formula	symmetry	case	method	remark	result	measured
ordered CsCd0.5Hg0.5Cl3	Fm-3m	-	TPSS	doubtful	directionally averaged hole effective mass (harmonic mean) 0.586 m_e	-
VGaSb(0001) slab	P3112	thickness t = 11.6 Å	DFT (PBEsol)	-	magnetic moment 0.21 μB/atom	-
WMoGeSi3	Amm2	(010) surface, 6.9 Å film	DFT (PBE)	-	WF 4.30 eV	-
TiO2-II(1 0 0) slab	Pbcn	thickness t = 4.6 Å	revPBE	doubtful: it includes the strain energy of another functional's geometry	surface energy per unit area 0.82 J m⁻²	TiO2 (rutile, P42/mnm): mean surface energy 2.2 J/m² (anhydrous surface)
LiSiTaO5	C2/c	-	DFT (PBEsol)	-	formation energy from the elements -2.83 eV/atom	-
WReS3Te	P21/m	2D sheet, 2 monolayers	r2SCAN meta-GGA	-	WF 3.94 eV	-
D03 Fe3Si	-	-	DFT (PBE)	-	average DOS within approximately ±0.2 eV of the Fermi level 0.756 states/eV per atom; Fermi velocity averaged over the Fermi surface 2.565 10⁵ m/s; spin polarisation near the Fermi level -8.56 %; largest atomic spin magnetic moment 2.525 μ_B	ordered moment 2.3 μB (D03, for Fe, B site, approximate, neutron diffraction)
L10 NiFe(1 0 1) slab	-	thickness t = 4.1 Å	DFT (PBE)	-	average DOS within approximately ±0.2 eV of the Fermi level 1.124 states/eV per atom; spin polarisation near the Fermi level -69.47 %; largest atomic spin magnetic moment 2.760 μ_B	-
Ti3TaSi8	Cm	-	r2SCAN meta-GGA	-	average DOS within approximately ±0.4 eV of the Fermi level 0.312 states/eV per atom	-
WC-type NbN(11-20) slab	-	thickness t = 8.8 Å	DFT-LDA	-	WF 4.33 eV	NbN (phase not stated): work function 3.92 eV
In5NP2As2	Cm	neutral In vacancy (site 2 of 5), 30-atom cell	DFT (PBEsol)	doubtful: the moment doesn't fit the electron count, so bands are partly filled on this k-mesh	total magnetic moment per cell 1.667 μ_B; largest atomic spin magnetic moment 0.369 μ_B	-
In2Ga4Al6As3P9	P1	-	PET-OMAD-S (machine-learned potential)	-	speed of sound (longitudinal, polycrystalline) 5.774 km s⁻¹; polycrystalline transverse sound velocity 3.191 km s⁻¹; Debye temperature (elastic) 379.4 K	-
Pb2CdS2Se	P-3m1	neutral Pb interstitial, 24-atom cell, from the pure elements	LAK	doubtful: it includes the strain energy of another functional's geometry	formation enthalpy 5.12 eV	-
WTiMo2Te8	Cm	neutral Te vacancy (site 3 of 4), 24-atom cell	rVV10	-	average outward relaxation of the first-neighbor shell around the defect -0.056 angstrom; maximum host-atom displacement Δr_max 0.077 angstrom	-
Sr2FeCoO6	Fm-3m	neutral vacant Sr site, 40-atom cell, chemical potentials of the pure elements	DFT-LDA	-	formation enthalpy 8.73 eV	-
Sn2SbBr(11-20) slab	P-6m2	thickness t = 4.3 Å	DFT (PBEsol)	-	E_vac − E_CBM 4.22 eV	-
hexagonal-diamond Ge	P63/mmc	(11-20) surface, 6.0 Å film, hydrogen-capped	DFT (PBE)	-	ionization energy 4.91 eV	-
Fe3Co4Ni5	Pm	-	DFT (PBE)	-	average DOS within approximately ±0.4 eV of the Fermi level 0.824 states/eV per atom; spin polarisation near the Fermi level -52.55 %; largest atomic spin magnetic moment 2.731 μ_B	-
Al2O3(11-20) slab	R-3	thickness t = 9.7 Å	SevenNet-l3i5 (machine-learned potential)	-	surface energy per unit area 1.62 J m⁻²	Al2O3 (phase not stated): mean surface energy 0.905 J/m² (face)
θ-TaN	P-6m2	(11-20) surface, 10.2 Å film	rev-vdW-DF2	-	WF 4.65 eV	TaN (phase not stated): work function 4.3 eV (film, approximate, gate metal)
TaWMoAs2P	Cm	-	DFT-LDA	-	average volume per atom 15.5 Å³ per atom	-
Pd2GaSb	Pmn21	(100) surface, 7.5 Å film	revPBE	doubtful: it includes the strain energy of another functional's geometry	surface energy per unit area 0.85 J m⁻²	-
ordered SrTe0.25S0.75	Pm-3m	-	MACE-MPA-0 (machine-learned potential)	-	bulk modulus 43 GPa	-
HfSi	-	(10-10)-oriented slab, thickness ~13 Å, Al replacing the outermost Si atoms	DFT (PBE)	-	mean NN distance 2.699 angstrom; geometric thickness (center to center of the outermost atoms) 12.26 angstrom; distance from a substituent to the closest unsubstituted atom of the slab 2.852 angstrom	-